diamond cubic silicon, N at a substitutional site complexed with S at a substitutional site, 0 charge state, C_3v configuration / PBEsol at r2SCAN's lattice / N–Si separation averaged over 3 neighbours of the defect's nitrogen atom (64-site supercell, single-k-point sampling): 1.830 Å / S–Si separation averaged over 3 neighbours of the defect's sulfur atom (64-site supercell, single-k-point sampling): 2.314 Å
4H-SiC [P63mc], Mg on Si's site next to N on C's site, 4H polytype, charge -1, Cs symmetry / RPBE at r2SCAN's lattice / mean separation of the defect's nitrogen atom from 3 neighbouring silicon atoms: 1.823 Å